Calculated properties

When a carbon dopant on a sulfur site next to a fluorine dopant on a sulfur site in 2H-MoS$_{2}$ (space group No. 194) (2H polytype, at the measured lattice, charge -1, Cs symmetry, local vibrational mode: the 2nd highest of 4) is calculated with r2SCAN, the fraction of the mode's kinetic energy localized on the defect's C atom is 0.93, the fraction of the mode's kinetic energy on a Mo atom 1.99 Å from the defect's C atom (larger fraction of 2 such atoms) is 0.03, the mode KE fraction on one Mo at 1.99 Å from defect C (lower of 2 values) is 0.02 and the angle between the c axis and the displacement of the defect C atom is 90 deg.